First-principles data

monoclinic HfO2 (space group P21/c), F on O's site next to Nb on Hf's site, charge +1, spin 1/2, on the O site with 3 Hf at a mean 2.08 Å, about C1 symmetry, nucleus: Hf with 7 O at 2.04 to 2.25 Å, 3.37 Å from the atom with the most spin by r2SCAN on HSE06 geometries → net spin on the atom (in its Voronoi cell) 0.003 electrons
zinc-blende GaP (space group F-43m), Si on Ga's site next to Si on Ga's site, charge +1, spin 1/2, about C2v symmetry, nucleus: P with 1 Si at 2.27 Å and 3 Ga at 2.37 to 2.39 Å, 2.27 Å from the atom with the most spin, mean of 2 alike by HSE06 hybrid DFT → net spin on the atom (in its Voronoi cell) 0.074 electrons, net s spin on the atom (in its PAW sphere) 0.012 electrons, net p spin on the atom (in its PAW sphere) 0.018 electrons, net d spin on the atom (in its PAW sphere) 0.007 electrons
cubic indium(III) phosphide (space group F-43m, no. 216), vacancy–selenium defect pair (V_In–Se_P), charge -1, spin 1/2, about Cs symmetry, nucleus: Se with 3 In at 2.64 to 2.66 Å, part of the defect, 4.17 Å from the atom with the most spin by HSE06 hybrid DFT → net spin on the atom (in its Voronoi cell) 0.004 electrons, net p spin on the atom (in its PAW sphere) 0.002 electrons
diamond cubic elemental silicon (space group Fd-3m, no. 227), vacancy–bismuth defect pair (V_Si–Bi_Si), charge +1, spin 1, about Cs symmetry, nucleus: Si with 4 Si at 2.36 to 2.37 Å, 3.83 Å from the atom with the most spin, mean of 2 alike by DD-PBE0 on HSE06 geometries (remark: the ground state is unsure) → net spin on the atom (in its Voronoi cell) 0.031 electrons
4H-carborundum, fluorine–carbon defect pair (F_C–C_Si), 4H polytype, charge 0, spin 1/2, on the hexagonal site of Si and the quasi-cubic site of C, about Cs symmetry, nucleus: Si with 4 C at 1.88 to 1.91 Å, 2.8 Å from the atom with the most spin, mean of 2 alike by PBEsol on HSE06 geometries → net spin on the atom (in its Voronoi cell) 0.013 electrons
monoclinic zirconium oxide, titanium–scandium defect pair (Ti_Zr–Sc_Zr), charge 0, spin 1/2, about C1 symmetry, nucleus: Ti with 7 O at 1.81 to 2.44 Å, part of the defect, 4.21 Å from the atom with the most spin by HSE06 hybrid DFT (remark: a lower, rearranged state exists) → net spin on the atom (in its Voronoi cell) -0.001 electrons, net d spin on the atom (in its PAW sphere) -0.001 electrons
beta-gallia, silver dopant on a gallium site (Ag_Ga), charge 0, spin 1, on the Ga site with 6 O at a mean 2.00 Å, about Cs symmetry, nucleus: Ag with 6 O at 2.08 to 2.18 Å, part of the defect and with the most spin by r2SCAN on HSE06 geometries → net spin on the atom (in its Voronoi cell) 0.815 electrons
hexagonal lanthanum(III) oxide, hafnium–hafnium defect pair (Hf_La–Hf_La), charge +1, spin 1/2, about C1 symmetry, nucleus: Hf with 6 O at 2.10 to 2.15 Å, part of the defect, 3.96 Å from the atom with the most spin by r2SCAN on HSE06 geometries (remark: this charge is never the stable one) → net spin on the atom (in its Voronoi cell) 0.005 electrons
zinc-blende gallium(III) arsenide, beryllium–arsenic defect pair (Be_Ga–As_Ga), charge 0, spin 1/2, about Cs symmetry, nucleus: Ga with 4 As at 2.45 to 2.46 Å, 10.14 Å from the atom with the most spin by PBEsol on HSE06 geometries → net spin on the atom (in its Voronoi cell) 0.011 electrons
alpha-aluminium oxide (space group R-3c, no. 167), silicon–hafnium defect pair (Si_Al–Hf_Al), charge +1, spin 1/2, about C3 symmetry, nucleus: Al with 6 O at 1.81 to 2.01 Å, 3.8 Å from the atom with the most spin, mean of 3 alike by r2SCAN on HSE06 geometries (remark: this charge is never the stable one) → net spin on the atom (in its Voronoi cell) 0.003 electrons
hafnium zirconate (HfZrO4) (space group Pc, no. 7), vacancy–tungsten defect pair (V_O–W_Hf), polar orthorhombic phase, Hf and Zr in alternate (001) planes, charge 0, spin 1, on the O site with 2 Hf and 2 Zr at a mean 2.19 Å, about C1 symmetry, nucleus: W with 6 O at 2.07 to 2.17 Å, part of the defect and with the most spin by HSE06 hybrid DFT → net spin on the atom (in its Voronoi cell) 1.635 electrons, net s spin on the atom (in its PAW sphere) 0.090 electrons, net p spin on the atom (in its PAW sphere) 0.005 electrons, net d spin on the atom (in its PAW sphere) 1.490 electrons, net f spin on the atom (in its PAW sphere) 0.001 electrons
diamond-cubic Ge (space group Fd-3m), W on Ge's site, at the measured lattice, charge -1, spin 1/2, about D2d symmetry, nucleus: Ge with 4 Ge at 2.45 Å, 6.18 Å from the atom with the most spin, mean of 8 alike by HSE06 hybrid DFT → net spin on the atom (in its Voronoi cell) -0.001 electrons